We ran DFT (PBEsol) on In2Ga2Al3P7 (space group I-4m2) (-1% uniaxial strain along [001]) and found that its a is 3.954 Å, its unit-cell parameter c is 38.65 Å, its ρ is 3.665 g cm⁻³, its nearest-neighbor distance averaged over all atoms is 2.391 Å, its shortest P–neighbor distance in the first coordination shell is 2.367 Å and its longest P–neighbour distance in the first coordination sphere is 2.513 Å. We ran DFT (PBEsol) on beta-Ag2Te (space group P21/c) ((010) in-plane biaxial strain of +1.6%, no out-of-plane cell relaxation) (remark: doubtful) and found that its DOS near E_F (about ±0.4 eV) is 0.092 states/eV per atom. We ran r2SCAN0 on Zn2RbAsS (space group I-4m2) and found that its theoretical electronic band gap is 1.8 eV. We ran DFT (PBE) on MoTiN2 (space group P-6m2) (+1.2% uniaxial deformation along [1-100]) and found that its mean transverse normal strain is -0.314 %. When cubic perovskite TaNaO3 (biaxial ε_∥ = +3%, (001) plane) is calculated with DFT-LDA, the elastic strain energy is 33.52 meV per atom and the half-trace of the in-plane stress tensor (compression negative) is 14.10 GPa. We ran DFT-LDA on Hg2PbI6 (space group R3m) and found that its ΔH_f is -0.9 eV per atom. When a sheet of Hf2SnS5Se is calculated with DFT (PBE), the VBM depth below vacuum is 6.3 eV. When AlAuO2 (space group R-3m) (under 3 GPa) is calculated with DFT (PBE), the a is 2.853 Å, the unit-cell parameter c is 18.83 Å, the ρ is 9.606 g cm⁻³, the nearest-neighbor distance averaged over all atoms is 2.115 Å, the shortest O–neighbor distance in the first coordination shell is 1.913 Å and the longest O–neighbour distance in the first coordination sphere is 1.913 Å. We ran r2SCAN meta-GGA on TaHfC2 (space group R-3m) and found that its DOS near E_F (about ±0.2 eV) is 0.261 states/eV per atom and its average band velocity magnitude at E_F is 7.971 10⁵ m/s. We ran PBE+D3(BJ) on InGaPBi (space group R3m) and found that its mean atomic volume is 29 Å^3/atom. When SnCe2SiO8 (space group I-4m2) (biaxial ε_∥ = +2%, (110) plane) is calculated with SevenNet-0 (machine-learned potential), the elastic strain energy is 6.013 meV per atom and the half-trace of the in-plane stress tensor (compression negative) is 3.408 GPa. When SnGe4S2Se3 (space group R3m) (biaxial ε_∥ = +1%, (10-10) plane) is calculated with DFT (PBE), the elastic strain energy is 0.904 meV per atom and the half-trace of the in-plane stress tensor (compression negative) is 0.510 GPa. When PbSbAsO6 (space group P312) (+2% biaxial strain in the (0001) plane) is calculated with DFT (PBE), the minimum optical phonon frequency ω_min at the Γ point (imaginary modes negative) is 70.52 cm⁻¹, the orientationally averaged electronic relative permittivity ε_r,∞ is 4.697, the directionally averaged long-wavelength refractive index is 2.167 and the optical anisotropy Δn (n_e − n_o) is -0.080. We ran DFT (PBE) on C16 NiZr2 (biaxial ε_∥ = +2%, (001) plane) and found that its DOS near E_F (about ±0.2 eV) is 1.165 states/eV per atom, its elastic strain energy is 8.384 meV per atom and its half-trace of the in-plane stress tensor (compression negative) is 3.375 GPa. When Zn8Cd2S8TeSe (space group Pm) (+0.75% uniaxial deformation along [100]) is calculated with HSE06@PBE, the theoretical electronic band gap is 1.5 eV. We ran PET-OMat-S (machine-learned potential) on CoW15 (space group Pm-3m) and found that its G_H is 128.6 GPa, its polycrystalline Young's modulus (Hill) is 334.8 GPa, its elastic stiffness c11 is 444.4 GPa, its elastic stiffness c12 is 199.6 GPa and its elastic stiffness c44 is 132.9 GPa. When InScN2 (space group Pna21) is calculated with DFT (PBE), the mean atomic volume is 15 Å^3/atom. We ran DFT-LDA on SnCoH3 (space group Cmcm) and found that its DOS near E_F (about ±0.2 eV) is 0.439 states/eV per atom. We ran DFT (PBEsol) on ZrHfN2F2 (space group P-4m2) (uniaxial [110] strain of +3%, laterally clamped) and found that its static dielectric constant ε_0 is 37. We ran MEAM (force field) on 3C-SiC (space group F-43m) (-1% uniaxial deformation along [001]) and found that its minimum optical phonon frequency ω_min at the Γ point (imaginary modes negative) is 1142 cm⁻¹. When CdHgS2 (space group P-4m2) (-2.25% biaxial strain in the (001) plane) is calculated with GW (G₀W₀@PBE), the theoretical minimum direct band gap is 0.691 eV. When Zr3HfSe8 (space group Amm2) is calculated with DFT (PBE), the CBM effective mass is 0.57 m_0. When an ultrathin sheet of ReSeTe is calculated with rVV10, the DOS near E_F (about ±0.2 eV) is 0.329 states/eV per atom. We ran DFT (PBEsol) on Co2Fe3 (space group I4/mmm) (biaxial ε_∥ = +1.5%, (001) plane) and found that its DOS near E_F (about ±0.2 eV) is 0.689 states/eV per atom, its spin polarization around the Fermi energy is -57.43 %, its maximum local spin moment is 2.716 μ_B, its elastic strain energy is 4.149 meV per atom and its half-trace of the in-plane stress tensor (compression negative) is 4.229 GPa.